First-principles data

* α-aluminum(III) oxide (No. 167), Cu substitutional on Al, charge -1, spin 1/2, about C1 symmetry, nucleus: Al with 6 O at 1.84 to 2.00 Å, 2.77 Å from the atom with the most spin: r2SCAN on HSE06 geometries (remark: the isotropic part lacks core polarization) isotropic ²⁷Al HFCC -3.64 MHz, ²⁷Al dipolar hyperfine coupling b (A_∥ = a_iso + 2b) 0.75 MHz
* 2H-aluminium nitride, O substitutional on N adjacent to an Al monovacancy, charge 0, spin 1, about Cs symmetry, nucleus: Al with 4 N at 1.83 to 1.92 Å, 4.54 Å from the atom with the most spin: PBEsol on HSE06 geometries (remark: the isotropic part lacks core polarization) isotropic ²⁷Al HFCC -5.81 MHz, ²⁷Al dipolar hyperfine coupling b (A_∥ = a_iso + 2b) 0.57 MHz